r2SCAN+rVV10, from the optical spectrum gives KTh2Se6 (potassium thorium selenide) (space group I4/mmm) a conduction-electron plasma energy of 4.39 eV.
r2SCAN meta-GGA predicts that LaTc3Si2 (lanthanum technetium silicide) (space group P6/mmm) has a formation energy per atom of -0.39 eV/atom.
r2SCAN+rVV10 predicts that BaSrSb3 (barium strontium antimonide) (space group Imm2) has a total magnetic moment per atom of 0.00 μB/atom.
HSE06 hybrid DFT predicts that CuZnTeI (space group I212121) has a volume of 29.1 Å^3/atom.
DFT (PBEsol) gives tungsten monohydride (WH) (space group P63/mmc) a phonon-limited temperature coefficient of resistivity α (300 K) of 0.40 % per K.
optB86b-vdW gives Ba4Bi4I3 (barium bismuth iodide) (space group I4/mmm) a volumetric mass density of 6.75 g/cm³ and a D(EF) of 0.328 per eV per atom.
r2SCAN meta-GGA gives Al5Si5C5N4 (space group P3m1) a volume of 10.9 Å^3/atom.
r2SCAN meta-GGA predicts that BeTi3N4 (beryllium titanium nitride) (space group R3m) has a volumetric mass density of 4.72 g/cm³, a cohesive energy per atom of 6.30 eV/atom and a D(EF) of 0.27 per eV per atom.